According to DFT-r2SCAN, Se replacing N at an edge-type threading dislocation with an a-type Burgers vector in AlN (P63mc) (Burgers vector 1/3⟨11-20⟩, line along [0001], glide plane (1-100), core structure: 4 ring, one defect per 10.0 Å of line) has a nearest-neighbor distance of Se at the dislocation core, charge state +1 of 2.50 Å, a Löwdin Q(Se), core site, charge state +1 of -0.16 e, a distance from the dislocation core center to the most stable site, q = +1 of 0.5 Å and an excess Voronoi volume, in the undecorated dislocation core, of the lowest-energy site for defect charge +1 of 16.3 %.